Relaxed structures from a DFT study of Pd on In's site in InAlP2 (P-4m2)

They can include metastable forms and reference structures, such as a clean host or a free molecule. Learned potentials proposed many of the starting structures, and made any amorphous part.

A periodic cell (Al24In23P48Pd, atomic moments summing to 0.6 μB), relaxed in r2SCAN:
96
Lattice="0 8.0328 11.3876 8.0328 -12.0491 0 8.0328 12.0491 0" pbc="T T T"
In 8.05 -8.202 0.009
In 8.03 -4.054 0.004
In 4 -4.001 0.003
In 12.052 -4.007 0.007
Pd 0.051 -0.038 0.034
In 4.011 4.007 0
In 12.067 4.004 0.001
In 8.017 8.204 0.015
P 8.034 -6.114 1.523
P 3.983 -1.984 1.539
P 8.019 -2.018 1.542
P 4.013 1.994 1.545
P 8.036 2.028 1.54
P 12.071 1.988 1.54
P 4.017 6.02 1.543
P 12.048 6.023 1.54
P 8.027 6.111 1.528
P 8.059 -10.283 1.552
P 12.046 -1.997 1.553
P 7.975 10.257 1.59
Al 6.025 -6.047 2.829
Al 10.037 -6.046 2.831
Al 5.999 -2 2.829
Al 10.031 -2.005 2.834
Al 14.07 1.945 2.849
Al 6.02 2.012 2.838
Al 10.052 2.01 2.83
Al 6.023 6.039 2.84
Al 10.035 6.044 2.833
Al 2.023 1.961 2.863
Al 5.991 10.063 2.888
Al 10.018 10.092 2.856
P 6.015 -4.023 4.112
P 10.04 -4.027 4.116
P 6.018 0.004 4.137
P 10.04 0.006 4.133
P 2.007 3.996 4.129
P 6.027 4.027 4.136
P 10.043 4.027 4.129
P 14.071 3.986 4.116
P 6.024 8.033 4.148
P 10.021 8.055 4.123
P 2.033 -0.005 4.207
P 14.04 -0.007 4.201
In 8.027 -4.012 5.662
In 4.046 -0.008 5.744
In 8.029 0.013 5.675
In 12.024 0.011 5.721
In 0.001 4.005 5.679
In 4.015 4.014 5.699
In 8.037 4.021 5.694
In 12.058 4.011 5.681
In 4.006 8.036 5.689
In 8.031 8.034 5.701
In 12.042 8.042 5.674
In 8.034 12.046 5.726
P 8.025 -6.025 7.203
P 8.039 -2.003 7.204
P 8.031 2.01 7.244
P 3.998 6.035 7.249
P 12.051 6.033 7.231
P 4.021 10.039 7.244
P 4.019 2.015 7.271
P 12.042 2.021 7.261
P 8.028 6.026 7.25
P 8.042 10.029 7.264
P 12.078 10.01 7.274
P 8.032 14.067 7.256
Al 10.033 -2.017 8.508
Al 6.012 6.026 8.547
Al 10.043 6.029 8.542
Al 14.073 6.048 8.524
Al 1.967 6.069 8.535
Al 6.024 10.037 8.55
Al 6.076 -2.055 8.553
Al 6.033 1.997 8.56
Al 10.03 2.008 8.554
Al 10.055 10.033 8.558
Al 6.024 14.072 8.554
Al 10.033 14.081 8.565
P 6.046 -0.036 9.839
P 10.041 -0.021 9.828
P 6.019 4.012 9.845
P 10.041 4.018 9.842
P 14.057 4.046 9.834
P 1.989 4.061 9.843
P 5.989 8.032 9.845
P 1.846 8.077 9.833
P 6.023 12.056 9.837
P 10.052 12.056 9.84
P 10.082 8.027 9.852
P 14.253 8.003 9.882
In 3.903 8.043 11.344
In 8.032 8.035 11.373
In 12.165 8.021 11.353
In 8.036 12.095 11.384

A periodic cell (Al24In23P48Pd, charge +2, atomic moments summing to 0.6 μB), relaxed in r2SCAN:
96
Lattice="0 8.0328 11.3876 8.0328 -12.0491 0 8.0328 12.0491 0" pbc="T T T"
In 4.023 -4.02 0.002
In 12.046 -4.018 0.004
In 3.93 0.003 0
In 12.135 0.003 0.008
In 4.021 4.021 0.004
In 12.054 4.024 0.005
Pd 8.043 12.044 0.018
P 8.026 -10.224 1.52
P 8.035 -6.081 1.539
P 4.006 -2.002 1.539
P 8.034 -2.012 1.537
P 12.062 -2.004 1.545
P 4.009 2.005 1.546
P 12.061 2.009 1.547
P 8.032 6.089 1.546
P 8.024 10.216 1.516
P 8.036 2.034 1.554
P 4.021 6.025 1.55
P 12.049 6.026 1.553
Al 6.023 -6.04 2.834
Al 10.044 -6.039 2.832
Al 6.024 -1.999 2.831
Al 10.038 -2.001 2.832
Al 6.021 2.02 2.848
Al 10.046 2.017 2.847
Al 6.023 6.049 2.843
Al 10.042 6.045 2.843
Al 2.03 1.958 2.862
Al 14.035 1.957 2.866
Al 6.004 10.081 2.864
Al 10.061 10.085 2.856
P 6.02 -4.018 4.114
P 10.054 -4.02 4.114
P 6.018 0.003 4.136
P 10.051 0.003 4.135
P 1.999 3.997 4.123
P 6.024 4.04 4.144
P 10.047 4.035 4.146
P 14.069 3.995 4.124
P 6.042 8.054 4.139
P 10.024 8.059 4.131
P 2.019 -0.011 4.201
P 14.047 -0.009 4.199
In 8.037 -4.008 5.648
In 4.055 0 5.738
In 8.036 0.034 5.664
In 12.017 0.007 5.731
In 4.009 4.012 5.694
In 8.036 4.024 5.696
In 12.06 4.008 5.696
In 4.014 8.046 5.681
In 8.034 8.034 5.706
In 12.057 8.044 5.675
In 8.03 12.044 5.737
In 8.033 16.035 5.673
P 8.034 -6.024 7.191
P 8.039 -1.997 7.192
P 8.034 2.011 7.245
P 4.02 2.018 7.265
P 12.049 2.018 7.27
P 3.992 6.047 7.254
P 8.033 6.029 7.258
P 12.075 6.049 7.255
P 3.995 10.024 7.274
P 8.036 10.024 7.272
P 12.08 10.007 7.28
P 8.036 14.067 7.26
Al 6.091 -1.979 8.534
Al 9.994 -1.982 8.526
Al 6.034 2.016 8.549
Al 10.033 2.016 8.549
Al 1.958 6.004 8.523
Al 6.011 6.025 8.546
Al 10.05 6.027 8.548
Al 14.111 6.008 8.526
Al 6.014 10.044 8.557
Al 10.053 10.042 8.561
Al 6.029 14.059 8.553
Al 10.04 14.059 8.554
P 6.033 -0.003 9.846
P 10.043 -0.006 9.843
P 2.011 4.029 9.843
P 6.026 4.019 9.839
P 10.046 4.02 9.841
P 14.058 4.032 9.843
P 5.976 8.034 9.844
P 10.094 8.033 9.85
P 6.023 12.054 9.844
P 10.051 12.053 9.844
P 1.795 8.037 9.866
P 14.283 8.039 9.886
In 8.041 -0.081 11.382
In 8.034 3.994 11.383
In 8.031 8.044 11.382
In 8.037 12.084 11.383
In 8.036 16.151 11.374

A periodic cell (Al12In11P24Pd, charge +2, net moment 1 μB), relaxed in HSE06:
48
Lattice="-4.0164 -8.0328 -5.6938 4.0164 -8.0328 5.6938 -8.0328 4.0164 5.6938" pbc="T T T"
Al -6.078 -6.069 -2.831
P -2.012 -12.021 -1.558
P -6.082 -4.042 -1.56
P -2.063 -4.048 -1.556
P -6.028 -8.035 -1.523
P -2.014 -8.036 -1.498
In -4.009 -12.034 0.003
In -4.033 -8.046 0.045
In -8.113 -4.027 0.014
In -4.064 -4.033 0.013
P -0.015 -14.221 1.497
P -8.032 -6.028 1.538
P -8.047 -2.009 1.522
P -4.028 -2.013 1.533
P -0.001 -1.828 1.486
P -4.026 -10.069 1.594
P 0.023 -10.08 1.575
P -4.003 -6.029 1.561
P 0.047 -5.99 1.564
Al -6.074 -10.007 2.835
Al -6.014 -6.013 2.84
Al -1.979 -6.007 2.839
Al -6.041 -2.018 2.831
Al -2.045 -1.96 2.846
Al -2.001 -10.054 2.861
Al -10.001 -5.968 2.854
Al -10.017 -2.063 2.853
P -5.996 -8.026 4.137
P -1.917 -8.025 4.126
P -6.033 -4.013 4.133
P -1.963 -3.99 4.11
P -6.047 -0.011 4.132
P -6.245 -12.062 4.175
P 2.204 -8.037 4.182
In -3.999 -4.005 5.635
In -8.006 -8.076 5.652
In -3.962 -8.05 5.655
In 0.073 -8.026 5.729
Pd 4.007 -8.026 5.695
In -8.009 -4.02 5.704
In -8.053 0.044 5.65
In -4.043 0.015 5.677
P -4.017 -6.027 7.174
P -4.007 -2.006 7.192
P -0.03 -6 7.251
Al -5.965 -6.082 8.519
Al -2.077 -6.069 8.515
Al -5.953 -1.959 8.524

A periodic cell (Al12In11P24Pd, net moment 1 μB), relaxed in HSE06 with forces of up to 0.15 eV/Å left:
48
Lattice="-4.0164 -8.0328 -5.6938 4.0164 -8.0328 5.6938 -8.0328 4.0164 5.6938" pbc="T T T"
P -3.976 -6.258 -4.15
Al -2.02 -10.002 -2.825
Al -6.018 -6.076 -2.848
P -1.997 -12.067 -1.566
P -6.058 -4.047 -1.557
P -6.05 -8.032 -1.501
P -1.994 -8.028 -1.499
P -2.032 -4.015 -1.547
In -8.149 -4.003 -0.052
In -3.99 -12.063 0
In -4.021 -8.031 0.023
In 0.019 -8.038 0.033
In -4.048 -4.011 0.008
In -0.024 -3.876 0.017
P -3.995 -10.054 1.547
P 0.013 -10.12 1.523
P -8.065 -5.986 1.54
P 0.029 -5.969 1.547
P -8.045 -2.007 1.523
P -4.02 -6.018 1.561
P -4.031 -1.997 1.553
P -0.051 -1.79 1.585
Al -1.986 -10.068 2.843
Al -6.028 -10.036 2.807
Al -6.046 -6.007 2.842
Al -1.988 -6.029 2.842
Al -6.051 -1.981 2.839
Al -10.019 -2.033 2.871
Al -2.045 -1.987 2.886
P -6.196 -12.002 4.128
P -6.016 -8.036 4.119
P -1.937 -8.048 4.13
P -6.038 -3.995 4.136
P -1.985 -4.022 4.139
P -6.068 0.044 4.134
P 2.184 -8.077 4.156
In -8.009 -8.181 5.682
In -3.981 -8.043 5.65
In 0.12 -8.044 5.668
In -4.014 -4.01 5.667
In -4.069 0.038 5.695
Pd -8.012 3.982 5.714
P -4.018 -6.034 7.189
P 0.008 -6.039 7.235
P -4.012 -1.993 7.198
Al -6.003 -6.04 8.517
Al -2.038 -5.983 8.515
Al -5.978 -2.039 8.539

A periodic cell (Al12In11P24Pd, charge -1, net moment 2 μB), relaxed in HSE06:
48
Lattice="-4.0164 -8.0328 -5.6938 4.0164 -8.0328 5.6938 -8.0328 4.0164 5.6938" pbc="T T T"
Al -2.037 -10.034 -2.84
Al -5.996 -6.026 -2.847
Al -2.037 -6.023 -2.839
P -1.984 -12.065 -1.552
P -6.034 -8.025 -1.532
P -2.003 -8.029 -1.528
P -6.069 -4.018 -1.531
P -2.009 -4.002 -1.539
In 0.012 -12.167 0.034
In -3.989 -12.066 0
In -4.018 -8.037 0.011
In 0.002 -8.034 0.019
In -8.164 -4.013 -0.044
In -4.032 -4.003 -0.001
In -0.008 -3.895 0.038
P 0.004 -14.212 1.546
P 0.011 -10.08 1.536
P -8.059 -6.009 1.54
P 0.014 -5.987 1.535
P -8.059 -2.014 1.535
P 0.003 -1.84 1.54
P -4.008 -10.053 1.553
P -4.017 -6.02 1.555
P -4.009 -1.993 1.551
Al -6.043 -10.079 2.838
Al -1.992 -10.053 2.848
Al -6.043 -6.031 2.84
Al -1.989 -6.028 2.845
Al -6.041 -1.997 2.829
Al -1.978 -1.99 2.843
P -6.195 -12.062 4.135
P -6.033 -8.053 4.129
P -1.953 -8.039 4.146
P -6.036 -4.013 4.133
P -1.988 -4.015 4.138
P -6.058 0.015 4.131
P 2.178 -8.039 4.15
Pd -8.027 -12.04 5.693
In -3.999 -8.049 5.661
In 0.131 -8.034 5.657
In -4.011 -4.02 5.672
In -4.045 0.017 5.681
P -4.021 -6.04 7.202
P 0.017 -6.041 7.24
P -4.022 -2.002 7.207
Al -6.007 -6.006 8.543
Al -2.021 -6.004 8.517
Al -6.006 -2.038 8.544

A periodic cell (Al12In11P24Pd, charge -3), relaxed in HSE06:
48
Lattice="-4.0164 -8.0328 -5.6938 4.0164 -8.0328 5.6938 -8.0328 4.0164 5.6938" pbc="T T T"
Al -2.075 -10.068 -2.862
Al -5.922 -6.001 -2.878
Al -2.074 -5.988 -2.868
P -1.987 -8.025 -1.567
P -1.96 -12.079 -1.539
P -6.013 -8.024 -1.547
P -6.02 -4.003 -1.523
P -1.961 -3.981 -1.534
In -8.134 -4.008 -0.066
In -3.971 -12.077 0.007
In -8.026 -8.03 0.008
In -3.99 -8.038 -0.015
In -0.011 -8.032 0.021
Pd -12.015 -4.017 0.003
In -3.986 -3.99 -0.006
In 0.012 -12.166 0.085
In 0.012 -3.89 0.086
P 0.022 -14.206 1.507
P 0.016 -10.054 1.545
P -4.001 -10.04 1.545
P 0.004 -6.005 1.541
P 0.019 -1.851 1.514
P -8.049 -6.003 1.552
P -4.011 -6.023 1.551
P -8.043 -2.023 1.56
P -3.984 -1.984 1.56
Al -6.015 -1.989 2.84
Al -1.911 -2.011 2.82
Al -6.011 -10.127 2.893
Al -1.985 -10.039 2.853
Al 2.009 -9.954 2.908
Al 2 -6.106 2.904
Al -6.038 -6.037 2.85
Al -1.989 -6.041 2.859
P -6.036 -8.053 4.145
P -6.161 -12.062 4.196
P -1.997 -8.038 4.176
P 2.191 -8.028 4.217
P -6.022 -4.013 4.152
P -1.997 -4.027 4.162
P -6.03 0.014 4.153
In 0.142 -8.026 5.631
In -4.024 -8.035 5.71
In -4.002 -4.028 5.721
P 0.046 -6.053 7.249
P -4.005 -6.031 7.269
P -4.014 -2.01 7.256
Al -1.965 -5.957 8.577

A periodic cell (Al12In11P24Pd, charge -2, net moment 1 μB), relaxed in HSE06:
48
Lattice="-4.0164 -8.0328 -5.6938 4.0164 -8.0328 5.6938 -8.0328 4.0164 5.6938" pbc="T T T"
Pd -4.004 -8.043 -5.656
P -3.979 -6.211 -4.156
Al -5.954 -6.037 -2.862
Al -2.047 -10.036 -2.843
Al -2.026 -6.013 -2.847
P -1.979 -12.075 -1.553
P -6.027 -8.028 -1.517
P -1.984 -8.023 -1.53
P -6.01 -4.023 -1.54
P -1.985 -3.991 -1.538
In -8.101 -4.007 -0.057
In 0.013 -12.191 0.049
In -3.978 -12.072 0.008
In -8.042 -8.021 0.022
In -3.999 -8.032 0.006
In 0.007 -8.031 0.033
In -4 -3.998 0.007
In 0.002 -3.869 0.06
P 0.014 -10.086 1.528
P -3.996 -10.044 1.543
P 0.011 -5.981 1.54
P -8.046 -5.997 1.555
P -4.014 -6.019 1.562
P -8.029 -2.016 1.551
P -4.001 -1.99 1.565
P -0.004 -1.819 1.557
Al -1.984 -10.052 2.847
Al -6.005 -10.102 2.869
Al 2.008 -9.987 2.877
Al 2.01 -6.096 2.886
Al -6.038 -6.029 2.858
Al -1.99 -6.033 2.857
Al -6.022 -1.984 2.854
Al -1.963 -1.998 2.853
P -6.025 -8.052 4.143
P -6.118 -12.035 4.185
P -1.99 -8.042 4.156
P 2.127 -8.05 4.19
P -6.019 -4.008 4.154
P -1.992 -4.024 4.158
P -6.033 0.033 4.156
In 0.103 -8.034 5.65
In -4.01 -8.032 5.699
In -4.001 -4.019 5.711
P 0.035 -6.047 7.248
P -4.012 -2.007 7.249
P -4.004 -6.026 7.251
Al -1.978 -5.952 8.567

A periodic cell (Al12In11P24Pd, charge +3), relaxed in HSE06:
48
Lattice="-4.0164 -8.0328 -5.6938 4.0164 -8.0328 5.6938 -8.0328 4.0164 5.6938" pbc="T T T"
Al -6.092 -6.085 -2.853
P -2.026 -11.997 -1.567
P -6.061 -4.054 -1.591
P -2.075 -4.069 -1.562
P -6.024 -8.043 -1.54
P -2.027 -8.042 -1.51
In -4.015 -12.023 0.006
In -4.041 -8.047 0.042
In -8.037 -4.031 0.04
In -4.066 -4.043 0.011
P -0.021 -14.187 1.432
P 0.004 -1.859 1.425
P -8.007 -6.041 1.536
P -8.033 -2.008 1.528
P -4.035 -2.025 1.526
P -4.041 -10.072 1.608
P 0.029 -10.06 1.591
P -3.998 -6.034 1.555
P 0.048 -6.009 1.584
Al -9.982 -5.96 2.827
Al -5.995 -6.003 2.842
Al -1.985 -6.002 2.842
Al -10.015 -2.076 2.826
Al -6.031 -2.025 2.841
Al -2.052 -1.96 2.824
Al -6.081 -9.982 2.861
Al -2.006 -10.047 2.858
P -5.985 -8.005 4.15
P -1.936 -8.02 4.124
P -6.03 -4.016 4.144
P -1.959 -3.982 4.103
P -6.029 -0.026 4.144
P 2.163 -8.029 4.238
P -6.214 -12.055 4.25
In -8.01 -8.016 5.627
In -3.991 -4.002 5.637
In -8.054 -0.022 5.621
In -3.961 -8.039 5.677
Pd 3.998 -8.033 5.689
In -8.013 -4.016 5.691
In -4.027 -0.001 5.683
In 0.007 -8.018 5.762
P -4.016 -6.014 7.201
P -4.005 -2.016 7.215
P -0.055 -5.981 7.261
Al -5.962 -6.09 8.537
Al -5.951 -1.943 8.539
Al -2.088 -6.076 8.554

A periodic cell (Al12In11P24Pd, charge -1), relaxed in HSE06:
48
Lattice="-4.0164 -8.0328 -5.6938 4.0164 -8.0328 5.6938 -8.0328 4.0164 5.6938" pbc="T T T"
P -3.886 -6.253 -4.184
Al -2.085 -10.002 -2.863
Al -5.947 -6.092 -2.9
P -1.996 -12.078 -1.586
P -6.035 -4.064 -1.579
P -6.055 -8.039 -1.519
P -1.99 -8.023 -1.528
P -2.011 -4.012 -1.532
In -8.134 -3.981 -0.078
In -8.08 -7.988 0.009
In -4.015 -8.02 -0.009
In 0.002 -8.038 0.035
In -4.039 -4.01 -0.001
In -0.031 -3.874 0.058
P -0.002 -10.129 1.488
P -3.981 -10.043 1.508
P -8.085 -5.965 1.537
P -8.025 -1.997 1.524
P -4.023 -6.02 1.556
P 0.032 -5.987 1.562
P -4.049 -1.998 1.557
P -0.138 -1.813 1.582
Al -1.984 -10.079 2.824
Al 1.986 -10.059 2.827
Al -5.992 -10.006 2.795
Al -1.991 -6.052 2.849
Al -6.058 -5.988 2.835
Al -10.007 -2.001 2.864
Al -6.051 -1.956 2.855
Al -2.067 -2.031 2.899
P -6.177 -11.907 4.145
P -1.96 -8.069 4.138
P -6.02 -8.007 4.114
P -6.042 -3.982 4.145
P 2.179 -8.151 4.177
P -2.003 -4.056 4.167
P -6.071 0.074 4.151
In -8.012 -8.198 5.685
In 0.121 -8.054 5.651
In -3.993 -8.021 5.664
In 0.039 -4.054 5.69
In -4.024 -4.012 5.696
Pd -7.985 3.95 5.716
P 0.017 -6.053 7.249
P -4.023 -6.025 7.226
P -4.013 -1.987 7.219
Al -2.033 -5.917 8.562
Al -5.98 -2.102 8.583

A periodic cell (Al12In11P24Pd, charge +1, net moment 2 μB), relaxed in HSE06:
48
Lattice="-4.0164 -8.0328 -5.6938 4.0164 -8.0328 5.6938 -8.0328 4.0164 5.6938" pbc="T T T"
Al -6.065 -6.067 -2.852
P -2.021 -12.024 -1.57
P -6.03 -4.042 -1.574
P -2.04 -4.036 -1.577
P -6.034 -8.036 -1.529
P -2.005 -8.033 -1.515
In -4.014 -12.038 0.001
In -4.027 -8.043 0.027
In -8.053 -4.03 -0.01
In -4.031 -4.025 0
P -0.022 -14.244 1.489
P -8.016 -6.023 1.543
P 0.027 -5.976 1.549
P -8.03 -2.02 1.53
P -4.029 -2.008 1.532
P 0.01 -1.812 1.482
P -4.029 -10.058 1.575
P 0.012 -10.082 1.557
P -4.009 -6.026 1.551
Al -10.007 -5.974 2.837
Al -1.995 -6.01 2.838
Al -10.025 -2.059 2.831
Al -6.031 -2.018 2.842
Al -2.03 -1.959 2.827
Al -6.052 -10.049 2.868
Al -2.008 -10.05 2.851
Al -6.013 -6.026 2.851
P -6.01 -8.04 4.147
P -1.979 -8.026 4.13
P -6.024 -4.019 4.144
P -1.976 -3.988 4.11
P -6.027 -0.006 4.14
P -6.131 -12.07 4.217
P 2.094 -8.023 4.207
In -8.046 0.065 5.646
In -8.028 -8.093 5.658
In -3.993 -8.038 5.687
In 0.02 -8.024 5.705
Pd 4.003 -8.029 5.689
In -8.013 -4.016 5.706
In -3.996 -4.008 5.663
In -4.031 -0.001 5.703
P -4.013 -6.017 7.217
P -0.031 -6.01 7.244
P -4.008 -2.016 7.231
Al -5.992 -6.033 8.54
Al -2.045 -6.033 8.549
Al -5.987 -1.993 8.543

A periodic cell (Al12In11P24Pd, charge +1), relaxed in HSE06:
48
Lattice="-4.0164 -8.0328 -5.6938 4.0164 -8.0328 5.6938 -8.0328 4.0164 5.6938" pbc="T T T"
P -4.011 -6.235 -4.126
Al -1.992 -9.993 -2.802
Al -6.052 -6.059 -2.81
Al -1.988 -6.064 -2.798
P -1.992 -12.05 -1.548
P -6.044 -8.024 -1.494
P -2.001 -8.033 -1.467
P -6.101 -4.037 -1.532
P -2.053 -4.019 -1.539
Pd -0.015 -16.051 0.009
In -3.995 -12.053 0.006
In -8.189 -4.021 -0.006
In -4.069 -4.016 0.022
In -0.016 -3.895 -0.007
In -4.032 -8.04 0.056
P -8.065 -6.013 1.547
P -8.063 -2.01 1.525
P -4.015 -1.994 1.549
P -4.013 -10.073 1.586
P 0.02 -10.101 1.557
P -4.011 -6.018 1.577
P 0.037 -5.968 1.551
P 0.003 -1.78 1.551
Al -6.075 -10.039 2.808
Al -6.038 -6.022 2.842
Al -1.976 -6.01 2.844
Al -6.049 -2.003 2.829
Al -1.991 -10.067 2.86
Al -2.026 -1.953 2.873
P -6.282 -12.066 4.117
P -6.009 -8.055 4.121
P -1.898 -8.038 4.12
P 2.249 -8.047 4.113
P -6.034 -4.011 4.123
P -1.96 -3.992 4.118
P -6.067 0.021 4.115
In -3.959 -8.068 5.629
In -4.003 -4.007 5.633
In -7.997 -8.151 5.687
In 0.148 -8.038 5.685
In -7.997 -4.018 5.725
In -4.071 0.036 5.677
P -4.019 -6.044 7.141
P 0.006 -6.029 7.24
P -4.016 -1.994 7.17
Al -5.968 -6.07 8.499
Al -2.064 -6.044 8.474
Al -5.963 -1.981 8.508

A periodic cell (Al12In11P24Pd, net moment 1 μB), relaxed in HSE06:
48
Lattice="-4.0164 -8.0328 -5.6938 4.0164 -8.0328 5.6938 -8.0328 4.0164 5.6938" pbc="T T T"
Al -6.023 -6.045 -2.877
P -2.01 -12.032 -1.564
P -6.024 -8.036 -1.557
P -2.012 -8.038 -1.552
P -6.041 -4.035 -1.564
P -2.021 -4.034 -1.568
In -4.008 -12.047 0.001
In -4.021 -8.045 0.005
In -0.001 -8.035 0.003
In -8.074 -4.022 -0.015
In -4.025 -4.019 -0.01
In -0.009 -3.991 -0.012
Pd -0.004 -0.001 0.006
P -0.012 -14.151 1.464
P -8.027 -6.022 1.539
P -4.01 -6.027 1.542
P -8.037 -2.015 1.537
P -4.021 -2.011 1.538
P -0.002 -1.913 1.464
P -4.027 -10.051 1.569
P 0.015 -10.052 1.561
P 0.025 -6.014 1.556
Al -10.051 -6.006 2.812
Al -6.018 -6.023 2.844
Al -1.994 -6.021 2.843
Al -10.061 -2.032 2.813
Al -6.029 -2.012 2.838
Al -1.997 -1.99 2.813
Al -6.047 -10.052 2.876
Al -2.004 -10.045 2.851
P -6.016 -8.028 4.145
P -1.978 -8.029 4.144
P -6.027 -4.015 4.144
P -1.989 -4.002 4.125
P -6.032 -0.007 4.14
P -6.146 -12.05 4.217
P 2.119 -8.028 4.219
In -8.03 -8.057 5.683
In -3.999 -8.034 5.691
In 0.044 -8.024 5.702
In -4.003 -4.012 5.681
In -4.019 0.002 5.686
P -4.017 -6.022 7.233
P -4.01 -2.006 7.233
P -0.024 -6.014 7.254
Al -6.001 -6.014 8.566
Al -2.04 -6.014 8.568
Al -5.992 -2.015 8.564

A periodic cell (Al12In11P24Pd, charge +2, net moment 1 μB), relaxed in DD-RSH-CAM:
48
Lattice="-4.0164 -8.0328 -5.6938 4.0164 -8.0328 5.6938 -8.0328 4.0164 5.6938" pbc="T T T"
Al -6.078 -6.07 -2.833
P -2.012 -12.018 -1.566
P -2.065 -4.05 -1.563
P -6.085 -4.043 -1.566
P -6.028 -8.034 -1.529
P -2.015 -8.036 -1.503
In -4.007 -12.034 0.004
In -4.034 -8.048 0.046
In -8.12 -4.027 0.012
In -4.065 -4.033 0.013
P -0.017 -14.227 1.502
P -8.031 -6.028 1.543
P -8.047 -2.01 1.527
P -4.029 -2.013 1.539
P -0.001 -1.823 1.49
P -4.027 -10.071 1.603
P 0.024 -10.082 1.583
P -4.001 -6.029 1.567
P 0.049 -5.989 1.57
Al -6.076 -10.008 2.839
Al -6.013 -6.012 2.84
Al -1.977 -6.005 2.84
Al -6.041 -2.018 2.831
Al -2.043 -1.958 2.843
Al -2 -10.054 2.862
Al -10.001 -5.966 2.851
Al -10.019 -2.064 2.851
P -5.996 -8.025 4.131
P -1.913 -8.025 4.12
P -6.034 -4.013 4.128
P -1.961 -3.987 4.102
P -6.048 -0.012 4.126
P -6.253 -12.062 4.17
P 2.209 -8.037 4.177
In -3.998 -4.005 5.633
In -8.006 -8.081 5.653
In -3.96 -8.05 5.654
In 0.08 -8.025 5.729
Pd 4.006 -8.026 5.696
In -8.009 -4.021 5.705
In -8.055 0.049 5.651
In -4.044 0.015 5.676
P -4.018 -6.027 7.179
P -4.007 -2.006 7.197
P -0.033 -6 7.258
Al -5.964 -6.082 8.522
Al -2.08 -6.068 8.518
Al -5.95 -1.96 8.527

A periodic cell (Al12In11P24Pd, net moment 1 μB), relaxed in DD-RSH-CAM with forces of up to 0.17 eV/Å left:
48
Lattice="-4.0164 -8.0328 -5.6938 4.0164 -8.0328 5.6938 -8.0328 4.0164 5.6938" pbc="T T T"
P -3.978 -6.262 -4.144
Al -2.018 -10.001 -2.824
Al -6.02 -6.076 -2.847
P -1.998 -12.066 -1.574
P -6.059 -4.048 -1.563
P -2.034 -4.016 -1.555
P -6.05 -8.031 -1.505
P -1.993 -8.027 -1.504
In -8.154 -4.004 -0.055
In -3.99 -12.063 0.001
In -4.02 -8.031 0.023
In 0.019 -8.038 0.035
Pd -12.026 -4.054 0.029
In -4.048 -4.011 0.008
In -0.025 -3.872 0.015
P 0.014 -10.124 1.528
P -8.065 -5.985 1.545
P -8.045 -2.009 1.527
P -3.995 -10.054 1.553
P -4.02 -6.018 1.567
P 0.029 -5.966 1.55
P -4.032 -1.996 1.558
P -0.051 -1.788 1.594
Al -1.986 -10.069 2.843
Al -6.028 -10.037 2.808
Al -6.046 -6.007 2.843
Al -1.988 -6.029 2.842
Al -6.052 -1.981 2.839
Al -10.019 -2.034 2.869
Al -2.046 -1.986 2.887
P -6.204 -12.002 4.123
P -6.015 -8.036 4.113
P -1.934 -8.048 4.125
P -6.038 -3.995 4.13
P -1.984 -4.022 4.133
P -6.069 0.045 4.126
P 2.193 -8.075 4.152
In -3.98 -8.043 5.65
In -8.01 -8.186 5.68
In 0.126 -8.043 5.666
In -4.014 -4.01 5.666
In -4.07 0.038 5.695
P -4.019 -6.034 7.195
P 0.007 -6.04 7.24
P -4.013 -1.992 7.203
Al -6.003 -6.038 8.519
Al -2.038 -5.982 8.515
Al -5.978 -2.041 8.539

A periodic cell (Al12In11P24Pd, charge -1, net moment 2 μB), relaxed in DD-RSH-CAM:
48
Lattice="-4.0164 -8.0328 -5.6938 4.0164 -8.0328 5.6938 -8.0328 4.0164 5.6938" pbc="T T T"
Al -2.037 -10.035 -2.838
Al -5.996 -6.024 -2.845
Al -2.037 -6.022 -2.837
P -1.983 -12.066 -1.558
P -6.035 -8.025 -1.538
P -2.003 -8.029 -1.535
P -6.071 -4.016 -1.534
P -2.008 -4.001 -1.544
In 0.012 -12.168 0.035
In -3.988 -12.066 0.001
In -4.018 -8.037 0.01
In 0.002 -8.034 0.019
In -8.166 -4.013 -0.046
In -4.032 -4.003 -0.001
In -0.008 -3.893 0.039
P 0.01 -10.081 1.54
P -8.06 -6.008 1.546
P 0.013 -5.986 1.539
P -8.059 -2.015 1.541
P 0.003 -1.839 1.547
P 0.003 -14.212 1.554
P -4.008 -10.053 1.558
P -4.017 -6.02 1.56
P -4.009 -1.993 1.557
Al -6.041 -10.08 2.837
Al -1.992 -10.052 2.849
Al -6.044 -6.03 2.84
Al -1.989 -6.028 2.845
Al -6.041 -1.997 2.829
Al -1.978 -1.991 2.845
P -6.196 -12.063 4.126
P -6.033 -8.053 4.123
P -1.951 -8.039 4.14
P 2.18 -8.04 4.143
P -6.035 -4.012 4.127
P -1.988 -4.015 4.134
P -6.059 0.016 4.125
Pd -8.025 -12.039 5.694
In -3.999 -8.05 5.661
In 0.133 -8.035 5.655
In -4.011 -4.02 5.673
In -4.046 0.018 5.681
P -4.022 -6.041 7.208
P 0.019 -6.043 7.245
P -4.022 -2.002 7.213
Al -6.009 -6.006 8.542
Al -2.019 -6.004 8.516
Al -6.008 -2.039 8.543
